Computed values

PBE+D3(BJ) run on CdHgS2 [P-4m2] (remark: without LO-TO splitting) finished: highest zone-center phonon = 277 cm⁻¹
DFT-PBE run on NbTi3O8 [P63mc] (remark: doubtful) finished: density of states within about 0.4 eV of the Fermi level = 0.323 states/eV per atom
DFT-r2SCAN run on WTiO4 [I-4m2, No. 119] finished: density = 7.491 g/cm³, mean distance to the nearest neighbour = 1.952 Å, lattice constant a = 3.901 Å, lattice constant c = 8.613 Å, mean distance from the Ti site to its 6 nearest neighbours = 2.002 Å
MACE-MPA-0 (machine-learned potential) run on NiTi2CN2 [P3m1, No. 156] finished: elastic constant C11 = 335.8 GPa, elastic constant C12 = 161.9 GPa, elastic constant C13 = 104.2 GPa, elastic constant C33 = 228.4 GPa, elastic constant C44 = -119.8 GPa